Relaxed structures from a DFT study of these cases:
- an O vacancy with added H near the interface of amorphous Al2O3 on SnO(001)
- an O vacancy near the interface of amorphous Al2O3 on SnO(001)

They can include metastable forms and reference structures, such as a clean host or a free molecule. Learned potentials proposed many of the starting structures, and made any amorphous part.

A periodic cell (Al50HO122Sn48, charge +3), relaxed in r2SCAN+rVV10:
221
Lattice="10.7281 0 0 0 10.7281 0 0 0 28.4067" pbc="T T T"
Sn 7.115 2.084 1.632
Sn 4.523 4.747 1.643
Sn 9.96 4.787 1.606
Sn 7.107 7.5 1.613
Sn 9.703 10.163 1.629
Sn 1.79 2.08 1.687
Sn 1.793 7.495 1.857
Sn 4.283 10.112 1.871
O 8.58 3.455 2.717
O 8.566 6.14 2.69
O 5.677 0.732 2.8
O 0.333 0.766 2.785
O 3.196 6.112 2.827
O 5.879 6.104 2.813
O 0.31 8.829 2.829
O 8.355 0.792 2.887
O 0.525 3.446 2.898
O 3.212 3.428 2.869
O 5.895 3.413 2.88
O 0.531 6.143 2.905
O 5.683 8.778 2.858
O 8.368 8.824 2.866
O 2.993 0.757 3.013
O 2.994 8.773 3.128
Sn 9.801 2.117 3.941
Sn 7.256 4.787 3.894
Sn 9.756 7.458 3.943
Sn 4.481 2.115 4.016
Sn 1.859 4.746 4.002
Sn 4.498 7.386 4.035
Sn 7.058 10.157 3.981
Sn 1.591 10.176 4.063
Sn 9.904 4.672 6.446
Sn 1.742 7.352 6.433
Sn 1.828 2.001 6.459
Sn 7.195 2.08 6.469
Sn 4.557 4.751 6.455
Sn 7.125 7.451 6.468
Sn 9.738 10.038 6.466
Sn 4.411 10.136 6.46
O 8.522 6.051 7.515
O 0.412 0.614 7.581
O 5.779 0.768 7.583
O 3.237 3.375 7.582
O 3.164 6.06 7.59
O 0.346 8.668 7.622
O 3.027 8.731 7.608
O 3.095 0.69 7.731
O 8.463 0.708 7.672
O 0.548 3.286 7.681
O 5.923 3.449 7.687
O 8.611 3.371 7.689
O 0.491 5.977 7.66
O 5.844 6.144 7.697
O 8.387 8.742 7.733
O 5.7 8.83 7.664
Sn 9.889 1.975 8.746
Sn 4.512 2.072 8.748
Sn 1.869 4.673 8.737
Sn 7.246 4.768 8.748
Sn 9.8 7.332 8.746
Sn 4.411 7.449 8.71
Sn 1.708 10.017 8.721
Sn 7.079 10.136 8.787
Sn 4.579 5.14 11.031
Sn 1.742 1.647 11.156
Sn 7.217 7.328 11.244
Sn 9.812 4.532 11.253
Sn 1.666 7.217 11.273
Sn 9.707 9.824 11.318
H 4.439 2.653 11.439
Sn 4.339 9.947 11.414
Sn 7.404 1.921 11.522
O 8.59 6.014 12.127
O 4.313 3.237 12.218
O 0.489 0.371 12.285
O 3.034 5.822 12.28
O 5.685 6.357 12.31
O 2.972 8.589 12.441
O 8.546 0.433 12.533
O 0.896 3.033 12.469
O 8.86 3.109 12.498
O 0.259 8.441 12.531
O 0.433 5.742 12.591
O 3.197 0.628 12.699
O 8.3 8.541 12.709
O 5.577 9.12 12.863
O 6.108 1.141 13.043
Sn 9.671 7.107 13.445
Sn 1.891 4.544 13.506
Sn 10.064 1.853 13.66
Sn 4.495 7.423 13.696
Sn 1.655 9.859 13.682
Sn 4.412 1.883 13.87
Sn 7.174 10.091 13.892
O 10.456 4.464 15.648
Al 10.381 6.458 15.891
Sn 4.517 4.254 16.097
O 1.499 6.123 16.093
O 3.149 8.651 16.444
Al 1.266 4.399 16.615
O 0.125 8.117 16.665
O 8.918 5.996 16.929
Al 1.896 7.622 16.945
O 2.758 3.574 17.067
Al 9.502 4.339 17.141
O 3.494 0.781 17.191
O 8.993 0.029 17.308
O 0.612 1.974 17.25
Al 3.858 9.845 17.477
O 8.582 2.927 17.564
Al 9.907 9.238 17.641
Al 2.308 1.91 17.725
O 5.691 3.912 17.775
Al 9.771 1.534 17.853
O 8.326 8.512 17.933
O 5.646 9.381 17.966
O 0.261 4.65 18.098
Al 7.37 10.17 18.163
Al 8.392 6.831 18.393
Al 7.001 2.872 18.464
O 4.412 6.554 18.473
O 6.693 1.163 18.7
O 1.765 7.072 18.658
O 6.778 6.593 18.881
Al 5.543 7.87 18.937
O 2.939 9.534 18.997
Al 5.77 5.143 19.163
O 10.724 9.36 19.225
Al 0.524 5.871 19.407
O 9.663 1.241 19.556
O 2.356 1.816 19.566
O 9.472 6.151 19.594
Al 3.255 6.119 19.722
O 7.09 4.048 19.79
Al 1.611 8.52 19.934
O 7.721 10.073 19.954
Al 2.963 0.175 20.117
O 1.951 4.919 20.108
Al 6.449 0.688 20.493
O 4.587 5.118 20.49
Al 9.548 9.989 20.474
O 4.58 0.51 20.708
Al 2.143 3.223 20.741
O 5.697 8.338 20.677
O 0.588 7.196 20.795
O 3.048 7.403 20.956
Al 10.003 1.972 21.07
O 1.879 9.9 21.168
O 8.938 8.388 21.31
O 6.279 2.244 21.38
Al 9.378 6.599 21.381
O 0.629 2.966 21.52
Al 7.262 3.832 21.615
Al 7.23 8.933 21.554
O 10.059 0.342 21.818
O 3.585 3.099 21.759
O 8.874 3.111 21.805
O 7.823 5.738 21.885
Al 4.489 7.878 21.932
Al 4.676 1.76 22.005
O 6.875 10.614 22.107
Al 1.421 6.362 22.162
Al 4.322 4.772 22.286
O 10.546 5.505 22.342
O 4.958 6.429 22.756
Al 2.095 9.387 22.838
O 2.602 5.226 22.89
Al 10.104 3.83 22.966
O 6.009 4.251 23.008
O 3.861 9.16 22.982
O 6.869 8.165 23.097
Al 6.703 6.272 23.172
O 1.48 7.765 23.28
Al 7.379 0.541 23.641
Al 10.496 0.512 23.556
O 4.401 1.028 23.566
O 10.515 2.242 23.89
O 1.359 10.563 23.861
O 7.275 2.21 24.114
O 8.943 10.61 24.123
O 9.084 4.332 24.348
Al 4.662 9.904 24.398
O 3.99 3.622 24.606
Al 2.635 4.763 24.649
Al 5.85 3.286 24.699
O 6.405 10.33 24.834
O 7.134 6.556 24.862
Al 6.917 8.369 24.928
Al 1.429 7.375 25.007
Al 3.721 1.762 25.105
O 1.036 4.245 25.163
O 5.12 8.332 25.269
O 2.875 6.365 25.437
Al 8.358 2.907 25.46
O 10.639 6.658 25.481
Al 0.473 2.485 25.569
O 3.589 10.565 25.648
O 2.084 1.792 25.703
Al 10.049 4.966 25.718
O 1.417 8.861 25.836
Al 1.671 10.682 25.846
O 10.674 0.546 25.948
O 5.277 1.981 25.899
O 6.963 3.958 25.917
Al 9.083 10.53 25.922
O 8.447 8.797 26.03
Al 4.302 7.152 26.338
Al 6.305 0.686 26.445
O 8.01 1.133 26.406
O 9.839 3.255 26.449
Al 7.042 5.641 26.376
Al 9.561 7.489 26.697
O 8.747 5.905 26.88
O 5.529 6.159 27.016
Al 3.866 9.954 27.434
O 3.408 8.199 27.459
Al 1.575 8.645 27.643
O 5.526 10.43 27.593
O 2.103 10.371 27.7
O 10.642 8.115 27.896

A periodic cell (Al50HO122Sn48, charge +3), relaxed in r2SCAN+rVV10:
221
Lattice="10.7281 0 0 0 10.7281 0 0 0 28.4067" pbc="T T T"
Sn 9.96 4.763 1.637
Sn 7.156 7.457 1.637
Sn 1.755 2.016 1.715
Sn 7.09 2.042 1.663
Sn 4.531 4.648 1.66
Sn 9.723 10.146 1.662
Sn 1.833 7.43 1.856
Sn 4.306 10.015 1.881
O 8.549 3.442 2.727
O 8.6 6.127 2.749
O 5.667 0.654 2.824
O 3.231 6.013 2.834
O 5.915 6.023 2.782
O 0.364 8.796 2.823
O 0.316 0.734 2.873
O 8.34 0.778 2.911
O 3.184 3.327 2.886
O 5.867 3.336 2.949
O 0.493 3.417 2.928
O 0.565 6.109 2.931
O 5.732 8.698 2.889
O 8.418 8.811 2.895
O 2.978 0.653 2.994
O 3.044 8.671 3.158
Sn 7.255 4.744 3.918
Sn 4.449 2.014 4.038
Sn 9.771 2.098 3.978
Sn 1.868 4.687 4.021
Sn 4.535 7.29 4.044
Sn 9.808 7.439 3.972
Sn 7.073 10.113 4.008
Sn 1.617 10.1 4.088
Sn 1.763 1.907 6.513
Sn 7.137 2.032 6.467
Sn 4.561 4.607 6.464
Sn 9.939 4.668 6.484
Sn 1.818 7.28 6.51
Sn 7.189 7.424 6.501
Sn 4.407 9.961 6.524
Sn 9.77 10.025 6.52
O 5.741 0.641 7.58
O 3.188 3.222 7.608
O 8.566 3.384 7.639
O 3.233 5.899 7.631
O 5.908 6.03 7.617
O 8.597 6.074 7.576
O 0.406 8.637 7.637
O 3.047 0.532 7.705
O 0.362 0.59 7.716
O 8.409 0.711 7.664
O 0.505 3.264 7.74
O 0.569 5.943 7.737
O 5.878 3.338 7.762
O 3.101 8.562 7.767
O 5.77 8.709 7.764
O 8.445 8.763 7.796
Sn 4.465 1.927 8.778
Sn 9.8 1.98 8.786
Sn 1.908 4.58 8.781
Sn 7.252 4.727 8.75
Sn 4.504 7.248 8.79
Sn 9.867 7.325 8.802
Sn 1.727 9.94 8.816
Sn 7.087 10.111 8.798
Sn 7.112 1.829 11.225
Sn 9.941 4.589 11.213
Sn 1.801 1.725 11.298
Sn 4.627 4.675 11.259
Sn 1.87 7.14 11.264
Sn 7.164 7.274 11.321
Sn 9.759 9.9 11.269
Sn 4.41 9.848 11.43
O 8.676 6.032 12.193
O 0.401 8.44 12.344
O 0.382 0.405 12.434
O 8.414 0.608 12.377
O 3.374 3.059 12.423
O 3.182 5.743 12.395
O 5.8 6.069 12.365
O 5.732 0.828 12.537
O 0.567 3.077 12.467
O 8.564 3.307 12.495
O 0.575 5.763 12.493
O 3.091 8.437 12.545
O 3.046 0.377 12.705
O 8.493 8.661 12.678
O 5.777 8.798 12.683
H 8.1 4.022 12.963
Sn 9.848 7.173 13.373
Sn 1.938 4.393 13.504
Sn 9.894 1.819 13.638
Sn 4.28 1.709 13.746
Sn 4.54 7.173 13.681
Sn 1.645 9.734 13.69
Sn 7.168 10.049 13.722
O 10.444 4.546 15.608
Al 10.408 6.529 15.866
Sn 4.548 4.119 16.049
O 1.52 6.207 16.056
O 3.173 8.719 16.432
Al 1.302 4.474 16.506
O 0.136 8.18 16.665
O 8.936 6.068 16.902
Al 1.916 7.691 16.927
O 2.76 3.617 17.053
Al 9.53 4.408 17.117
O 3.512 0.851 17.201
O 0.613 1.974 17.217
O 8.985 0.083 17.292
O 8.598 2.999 17.55
Al 3.873 9.91 17.471
Al 9.915 9.298 17.633
Al 2.297 1.961 17.721
Al 9.769 1.588 17.834
O 5.702 3.96 17.759
O 8.336 8.57 17.931
O 0.308 4.708 18.036
O 5.66 9.441 17.962
Al 7.378 10.227 18.162
Al 8.407 6.884 18.374
Al 7.022 2.932 18.458
O 4.429 6.612 18.468
O 1.784 7.127 18.64
O 6.707 1.222 18.694
O 6.794 6.645 18.867
Al 5.559 7.924 18.925
O 2.945 9.589 18.986
Al 5.772 5.202 19.143
O 0.003 9.419 19.217
Al 0.542 5.915 19.366
O 9.663 1.306 19.538
O 2.349 1.868 19.562
O 9.487 6.181 19.566
Al 3.262 6.171 19.705
O 7.09 4.104 19.782
Al 1.617 8.571 19.919
O 7.729 10.129 19.951
Al 2.967 0.229 20.107
O 1.956 4.971 20.096
Al 6.457 0.742 20.487
O 4.591 5.166 20.475
Al 9.553 10.031 20.467
O 4.585 0.563 20.697
Al 2.148 3.276 20.735
O 5.706 8.388 20.668
O 0.591 7.242 20.771
O 3.05 7.447 20.948
Al 10.008 2.024 21.055
O 1.887 9.948 21.159
O 8.943 8.43 21.29
O 6.287 2.295 21.375
Al 9.394 6.639 21.357
O 0.634 3.015 21.517
Al 7.237 8.98 21.546
Al 7.27 3.885 21.604
O 3.592 3.148 21.75
O 10.063 0.392 21.802
O 8.881 3.16 21.795
O 7.836 5.786 21.873
Al 4.494 7.925 21.917
Al 4.683 1.809 21.997
Al 1.433 6.41 22.136
O 6.877 10.661 22.102
Al 4.332 4.823 22.269
O 10.558 5.553 22.329
O 4.972 6.479 22.741
Al 2.102 9.433 22.827
O 2.612 5.274 22.874
Al 10.114 3.878 22.954
O 6.018 4.301 23
O 3.868 9.204 22.973
O 6.887 8.212 23.092
Al 6.716 6.319 23.161
O 1.485 7.81 23.263
Al 10.502 0.558 23.538
Al 7.385 0.585 23.635
O 4.408 1.072 23.557
O 10.519 2.284 23.883
O 1.363 10.607 23.851
O 7.282 2.255 24.106
O 8.952 10.655 24.114
O 9.093 4.378 24.336
Al 4.672 9.947 24.388
O 3.996 3.664 24.598
Al 2.642 4.806 24.63
Al 5.858 3.332 24.69
O 6.413 10.374 24.83
O 7.141 6.6 24.855
Al 6.929 8.413 24.922
Al 1.437 7.418 24.989
Al 3.729 1.807 25.097
O 1.045 4.287 25.148
O 5.131 8.376 25.264
Al 8.368 2.954 25.447
O 2.883 6.408 25.418
O 10.65 6.701 25.474
Al 0.481 2.527 25.56
O 3.596 10.603 25.638
O 2.092 1.833 25.698
Al 10.059 5.01 25.706
O 1.419 8.904 25.823
Al 1.677 10.725 25.838
O 5.285 2.025 25.89
O 6.972 4.002 25.908
Al 9.093 10.576 25.913
O 10.683 0.589 25.951
O 8.462 8.841 26.028
Al 4.311 7.186 26.322
Al 6.311 0.732 26.442
O 8.017 1.175 26.4
O 9.848 3.3 26.438
Al 7.053 5.684 26.369
Al 9.577 7.53 26.695
O 8.758 5.948 26.872
O 5.536 6.198 27.01
O 3.411 8.229 27.441
Al 3.876 9.983 27.416
Al 1.589 8.678 27.625
O 5.525 10.484 27.594
O 2.119 10.401 27.698
O 10.665 8.141 27.899

A periodic cell (Al50HO122Sn48, charge +3), relaxed in r2SCAN+rVV10:
221
Lattice="10.7281 0 0 0 10.7281 0 0 0 28.4067" pbc="T T T"
Sn 9.944 4.763 1.632
Sn 7.143 7.444 1.639
Sn 1.71 2.049 1.706
Sn 7.044 2.03 1.661
Sn 4.516 4.676 1.659
Sn 9.685 10.143 1.659
Sn 1.823 7.467 1.858
Sn 4.271 10.039 1.884
O 8.515 3.42 2.693
O 5.913 6.025 2.805
O 3.229 6.057 2.83
O 8.598 6.106 2.759
O 0.341 8.817 2.826
O 5.617 0.658 2.857
O 0.264 0.756 2.853
O 8.29 0.755 2.907
O 5.832 3.339 2.945
O 0.459 3.439 2.95
O 3.15 3.368 2.866
O 0.564 6.132 2.916
O 5.708 8.701 2.862
O 8.395 8.79 2.9
O 2.927 0.695 2.978
O 3.022 8.716 3.17
Sn 7.243 4.727 3.918
Sn 4.399 2.043 4.036
Sn 9.725 2.101 3.969
Sn 1.851 4.718 4.019
Sn 4.522 7.315 4.047
Sn 9.797 7.439 3.972
Sn 7.037 10.097 4.008
Sn 1.578 10.137 4.084
Sn 7.067 2.002 6.448
Sn 1.705 1.965 6.522
Sn 4.55 4.637 6.483
Sn 9.939 4.671 6.483
Sn 1.811 7.328 6.523
Sn 7.172 7.384 6.501
Sn 4.337 9.986 6.516
Sn 9.714 10.019 6.51
O 5.656 0.63 7.602
O 3.153 3.286 7.606
O 8.536 3.339 7.561
O 3.242 5.964 7.639
O 8.607 6.032 7.592
O 0.371 8.672 7.643
O 0.273 0.63 7.699
O 2.963 0.596 7.698
O 8.325 0.673 7.653
O 0.577 5.982 7.74
O 5.925 6.008 7.679
O 5.734 8.691 7.692
O 0.468 3.299 7.802
O 5.85 3.317 7.76
O 3.061 8.634 7.799
O 8.41 8.724 7.781
Sn 7.262 4.674 8.748
Sn 4.407 1.948 8.783
Sn 9.714 1.976 8.763
Sn 1.893 4.632 8.799
Sn 4.497 7.294 8.803
Sn 9.849 7.33 8.804
Sn 1.665 9.995 8.818
Sn 7.025 10.077 8.786
Sn 4.548 4.624 11.156
Sn 1.663 1.756 11.289
Sn 7.257 1.934 11.339
Sn 9.9 4.501 11.267
Sn 1.853 7.269 11.299
Sn 7.207 7.275 11.307
Sn 9.649 9.919 11.278
Sn 4.36 9.909 11.459
O 8.711 5.988 12.208
O 8.695 3.111 12.348
O 3.337 5.928 12.347
O 0.224 0.509 12.37
O 3.538 3.225 12.407
O 0.326 8.541 12.38
O 8.25 0.453 12.451
O 6.017 5.766 12.503
O 0.678 5.858 12.508
O 0.687 3.15 12.586
O 5.716 8.578 12.557
O 2.848 0.574 12.711
O 5.56 0.606 12.657
O 3.001 8.598 12.711
O 8.411 8.556 12.659
H 6.768 5.253 12.847
Sn 9.86 7.163 13.377
Sn 2.033 4.503 13.507
Sn 4.223 1.75 13.75
Sn 9.831 1.925 13.659
Sn 1.507 9.893 13.729
Sn 7.047 9.939 13.724
Sn 4.42 7.273 13.752
O 10.502 4.543 15.606
Al 10.435 6.531 15.866
Sn 4.574 4.114 16.038
O 1.55 6.222 16.066
O 3.189 8.724 16.407
Al 1.341 4.497 16.528
O 0.156 8.183 16.664
O 8.967 6.053 16.896
Al 1.932 7.706 16.937
O 2.783 3.608 17.043
Al 9.565 4.394 17.103
O 3.535 0.847 17.188
O 0.631 1.954 17.227
O 8.995 0.075 17.29
O 8.624 2.994 17.548
Al 3.894 9.907 17.462
Al 9.928 9.294 17.633
Al 2.316 1.952 17.713
Al 9.785 1.577 17.834
O 5.719 3.946 17.759
O 8.352 8.558 17.927
O 0.333 4.707 18.041
O 5.675 9.432 17.956
Al 7.393 10.219 18.158
Al 8.425 6.871 18.365
Al 7.044 2.925 18.454
O 4.441 6.611 18.462
O 1.8 7.13 18.642
O 6.726 1.216 18.69
O 6.81 6.633 18.853
Al 5.58 7.915 18.921
O 2.955 9.588 18.971
Al 5.79 5.189 19.138
O 0.017 9.415 19.216
Al 0.56 5.915 19.371
O 9.671 1.294 19.539
O 2.373 1.864 19.554
O 9.505 6.18 19.565
Al 3.282 6.171 19.706
O 7.111 4.098 19.779
Al 1.632 8.569 19.92
O 7.742 10.12 19.947
Al 2.985 0.225 20.099
O 1.976 4.97 20.094
Al 6.474 0.737 20.483
O 4.611 5.164 20.471
Al 9.568 10.031 20.464
O 4.603 0.556 20.692
Al 2.166 3.272 20.727
O 5.726 8.379 20.663
O 0.609 7.24 20.772
O 3.07 7.449 20.945
Al 10.024 2.018 21.052
O 1.908 9.946 21.153
O 8.96 8.428 21.291
O 6.303 2.291 21.371
Al 9.408 6.637 21.356
O 0.65 3.012 21.505
Al 7.254 8.976 21.543
Al 7.286 3.88 21.6
O 3.609 3.144 21.744
O 10.082 0.387 21.801
O 8.897 3.155 21.793
O 7.851 5.783 21.87
Al 4.514 7.922 21.916
Al 4.698 1.804 21.992
Al 1.447 6.406 22.139
O 6.896 10.658 22.098
Al 4.348 4.819 22.267
O 10.573 5.549 22.326
O 4.986 6.474 22.739
Al 2.12 9.43 22.823
O 2.628 5.27 22.872
Al 10.129 3.875 22.951
O 6.034 4.297 22.996
O 3.886 9.202 22.969
O 6.898 8.208 23.088
Al 6.731 6.315 23.158
O 1.502 7.808 23.261
Al 10.518 0.555 23.539
Al 7.399 0.583 23.632
O 4.424 1.07 23.553
O 1.38 10.604 23.847
O 10.538 2.284 23.877
O 7.297 2.252 24.104
O 8.966 10.653 24.111
O 9.107 4.375 24.333
Al 4.686 9.945 24.386
O 4.012 3.662 24.594
Al 2.658 4.804 24.629
Al 5.872 3.328 24.687
O 6.428 10.371 24.827
O 7.156 6.597 24.851
Al 6.942 8.41 24.918
Al 1.452 7.417 24.988
Al 3.743 1.804 25.093
O 1.06 4.286 25.146
O 5.145 8.373 25.261
Al 8.381 2.951 25.446
O 2.898 6.407 25.417
O 10.664 6.699 25.469
Al 0.496 2.526 25.556
O 3.61 10.602 25.634
O 2.107 1.832 25.693
Al 10.073 5.008 25.702
O 1.433 8.903 25.821
Al 1.692 10.723 25.834
O 10.696 0.588 25.941
O 5.3 2.022 25.888
O 6.986 4 25.906
Al 9.106 10.573 25.91
O 8.474 8.838 26.022
Al 4.325 7.186 26.321
Al 6.325 0.728 26.442
O 8.031 1.173 26.399
O 9.863 3.297 26.435
Al 7.066 5.682 26.366
Al 9.589 7.529 26.689
O 8.772 5.946 26.868
O 5.55 6.197 27.006
O 3.424 8.23 27.44
Al 3.887 9.985 27.416
Al 1.599 8.681 27.625
O 5.538 10.477 27.591
O 2.129 10.405 27.691
O 10.674 8.143 27.893

A periodic cell (Al50HO122Sn48, charge +3), relaxed in r2SCAN+rVV10:
221
Lattice="10.7281 0 0 0 10.7281 0 0 0 28.4067" pbc="T T T"
Sn 7.075 1.99 1.622
Sn 4.512 4.607 1.611
Sn 9.943 4.757 1.597
Sn 7.128 7.404 1.596
Sn 9.683 10.141 1.627
Sn 1.737 2.023 1.673
Sn 1.786 7.44 1.814
Sn 4.263 9.979 1.833
O 8.538 3.404 2.654
O 3.199 6.01 2.737
O 5.891 5.959 2.74
O 8.575 6.092 2.718
O 5.64 0.591 2.768
O 0.291 0.751 2.812
O 5.683 8.637 2.816
O 0.319 8.811 2.79
O 8.372 8.773 2.833
O 2.953 0.641 2.931
O 8.313 0.743 2.896
O 3.175 3.318 2.858
O 5.857 3.272 2.894
O 0.482 3.433 2.883
O 0.535 6.122 2.89
O 3 8.661 3.116
Sn 9.754 2.094 3.935
Sn 7.236 4.691 3.875
Sn 9.774 7.428 3.938
Sn 4.433 1.976 3.995
Sn 1.855 4.694 3.978
Sn 4.501 7.249 3.99
Sn 1.583 10.108 4.045
Sn 7.033 10.06 3.964
Sn 7.116 1.968 6.411
Sn 9.941 4.682 6.44
Sn 1.754 1.937 6.459
Sn 4.564 4.563 6.451
Sn 1.83 7.293 6.483
Sn 7.19 7.347 6.496
Sn 4.386 9.893 6.48
Sn 9.746 10.01 6.477
O 5.721 0.545 7.523
O 8.561 3.339 7.522
O 3.025 0.523 7.607
O 0.334 0.631 7.616
O 8.379 0.671 7.638
O 3.185 3.209 7.614
O 3.243 5.895 7.576
O 5.929 5.925 7.605
O 8.613 6.036 7.594
O 0.392 8.667 7.596
O 5.871 3.226 7.72
O 0.496 3.308 7.685
O 0.571 5.987 7.691
O 5.774 8.627 7.719
O 3.09 8.559 7.776
O 8.436 8.724 7.765
Sn 4.448 1.854 8.728
Sn 9.788 1.987 8.719
Sn 7.268 4.622 8.728
Sn 7.072 10.064 8.75
Sn 1.895 4.603 8.754
Sn 4.516 7.206 8.785
Sn 9.879 7.318 8.788
Sn 1.702 9.966 8.753
Sn 1.695 1.66 11.111
Sn 4.655 4.538 11.095
Sn 9.727 9.919 11.224
Sn 6.97 1.535 11.317
Sn 10.086 4.501 11.258
Sn 7.184 7.158 11.331
Sn 1.957 7.251 11.28
Sn 4.339 9.826 11.405
O 2.92 0.417 12.313
O 0.259 0.586 12.253
O 6.119 5.423 12.334
O 3.353 5.778 12.278
O 0.473 8.628 12.319
O 5.785 0.208 12.434
O 0.772 3.196 12.407
O 8.385 0.516 12.49
O 3.691 3.206 12.505
O 8.723 3.288 12.452
O 0.693 5.915 12.457
O 8.712 5.966 12.466
O 5.861 8.217 12.645
O 8.547 8.588 12.553
H 3.883 2.266 12.674
O 3.141 8.457 12.767
Sn 10.021 7.293 13.391
Sn 2.093 4.427 13.484
Sn 9.841 1.827 13.57
Sn 7.555 4.601 13.628
Sn 1.737 9.978 13.642
Sn 4.475 7.062 13.742
Sn 7.087 9.805 13.687
O 10.622 4.7 15.481
Al 10.58 6.713 15.912
O 1.72 6.313 16.153
Sn 4.65 2.791 16.308
O 3.274 8.866 16.34
Al 1.435 4.585 16.441
O 0.016 8.293 16.627
O 8.975 6.108 16.804
Al 9.556 4.445 16.861
O 2.701 3.501 17.051
Al 2.583 7.51 17.122
O 8.561 3.04 17.176
O 3.622 1.034 17.25
O 0.544 1.67 17.263
O 8.86 0.065 17.359
Al 3.884 10.013 17.462
Al 9.804 9.279 17.63
Al 9.63 1.625 17.681
Al 2.152 1.937 17.768
O 5.762 3.657 17.859
O 0.282 4.692 17.929
O 8.207 8.528 18.007
O 5.599 9.46 17.971
O 4.019 6.967 18.247
Al 7.305 10.2 18.194
Al 8.264 6.801 18.256
Al 7.348 2.79 18.571
O 6.564 6.487 18.603
O 1.622 7.162 18.641
O 6.612 1.155 18.681
Al 5.461 7.879 18.808
O 2.796 9.691 18.879
Al 5.842 4.921 19.11
O 10.583 9.443 19.25
O 9.088 1.989 19.328
Al 0.409 5.904 19.279
O 9.341 6.154 19.513
O 2.228 1.843 19.574
Al 3.142 6.209 19.63
O 7.197 4.062 19.828
Al 1.456 8.577 19.856
O 1.857 4.987 20.046
O 7.694 10.116 19.989
Al 2.842 0.215 20.116
O 4.532 5.226 20.264
Al 6.343 0.729 20.461
Al 9.428 9.796 20.548
O 5.628 8.318 20.567
O 4.468 0.553 20.672
Al 2.021 3.29 20.686
O 0.444 7.226 20.743
Al 9.791 2.128 20.892
O 2.945 7.447 20.901
O 1.774 9.902 21.122
O 6.181 2.289 21.341
Al 9.281 6.554 21.326
O 0.485 3.004 21.401
O 8.8 8.335 21.369
Al 7.089 8.954 21.519
O 9.932 0.453 21.558
O 3.516 3.18 21.637
Al 7.187 3.856 21.657
Al 4.397 7.925 21.846
O 8.76 3.123 21.89
O 7.72 5.75 21.868
Al 4.572 1.816 21.958
Al 1.319 6.384 22.082
O 6.712 10.633 22.075
Al 4.223 4.831 22.158
O 10.458 5.507 22.3
O 4.855 6.457 22.632
O 2.511 5.242 22.805
Al 1.996 9.39 22.794
O 3.768 9.194 22.913
Al 10.026 3.849 22.963
O 5.873 4.294 22.958
O 6.697 8.191 23.044
Al 6.58 6.302 23.124
O 1.385 7.772 23.221
Al 10.403 0.591 23.336
O 4.279 1.075 23.509
Al 7.261 0.592 23.583
O 10.473 2.269 23.823
O 1.207 10.584 23.754
O 8.873 10.69 23.981
O 7.141 2.258 24.059
O 8.977 4.351 24.32
Al 4.562 9.927 24.342
O 3.871 3.628 24.576
Al 2.528 4.777 24.575
Al 5.719 3.314 24.672
O 7.022 6.585 24.808
O 6.309 10.353 24.771
Al 6.804 8.397 24.877
Al 1.326 7.393 24.951
Al 3.612 1.776 25.07
O 0.927 4.26 25.09
O 5.01 8.355 25.21
Al 8.24 2.939 25.421
O 2.774 6.38 25.359
O 10.541 6.674 25.425
Al 0.364 2.48 25.532
O 3.478 10.58 25.582
O 1.98 1.804 25.664
Al 9.95 4.985 25.682
O 1.308 8.889 25.768
Al 9.008 10.567 25.801
Al 1.557 10.705 25.814
O 10.578 0.581 25.944
O 5.173 1.992 25.859
O 6.845 3.988 25.876
O 8.369 8.835 25.92
O 7.915 1.154 26.3
Al 6.939 5.672 26.33
Al 4.194 7.164 26.272
Al 6.213 0.703 26.394
O 9.735 3.271 26.401
Al 9.465 7.519 26.634
O 8.644 5.937 26.82
O 5.421 6.184 26.957
O 3.295 8.204 27.381
Al 3.771 9.953 27.385
O 5.433 10.425 27.517
Al 1.476 8.655 27.59
O 2.015 10.377 27.653
O 10.55 8.125 27.836
